First-principles data

monoclinic Hg3Se2Te (space group Cc, monoclinic), (0 1 0) surface, 6.7 Å slab
functional: mBEEF
calculated minimum direct band gap: 0.911 eV

trigonal Cd2HgS3 (space group P3m1, trigonal), (11-20) surface, 8.3 Å slab
functional: PBE0@PBE
calculated minimum direct band gap: 2.859 eV

monoclinic RbHS (space group P21/m, monoclinic), (0 1 0) surface, 15.1 Å slab
functional: GW (G0W0 from r2SCAN)
remark: doubtful
calculated minimum direct band gap: 5.856 eV

hexagonal CaAuAs (space group P63mc, hexagonal), (11-20) surface, 6.6 Å slab
functional: HSE06
calculated minimum direct band gap: 2.056 eV

BaMgAsF (space group P4/nmm)
functional: N12-SX
calculated minimum direct band gap: 1.984 eV

monoclinic Cd4HgSeTe4 (space group Cm, monoclinic)
functional: HISS
calculated minimum direct band gap: 1.070 eV
reciprocal of the direction-averaged inverse hole effective mass: 0.211 mₑ

CsMgBr3 (space group P63/mmc)
functional: evGW0@r2SCAN
calculated minimum direct band gap: 6.798 eV

monoclinic Pb4Cd2S3Se3 (space group C2/m, monoclinic)
functional: r2SCAN+rVV10+SOC
calculated minimum direct band gap: 0.752 eV